First-principles data

With r2SCAN meta-GGA, we obtain for HgNi (Pm3̄m, no. 221) an absorption of a small sphere in water (400 to 700 nm) of 15 μm²/μm³ and an absorption of a small sphere in water (700 to 1350 nm) of 7.6 μm²/μm³.

With r2SCAN meta-GGA, we obtain for Pb₂HgMg₆ (P6̄2m, no. 189) an absorption of a small sphere in water (400 to 700 nm) of 8.6 μm²/μm³ and an absorption of a small sphere in water (700 to 1350 nm) of 2.7 μm²/μm³.